DFT results

crystal & symmetry & functional & result \\
\hline
LaLuSbBi & Cm, No. 8 & DFT (PBEsol) & theoretical energy gap 0.0 eV \\
SnBr$_2$I$_2$ & C2/c, No. 15 & SevenNet-0+D3(BJ) (machine-learned potential) & G$_H$ 3.93 GPa; polycrystalline Young's modulus (Hill) 10.35 GPa; Poisson's ratio from the Hill-averaged bulk and shear moduli 0.316 \\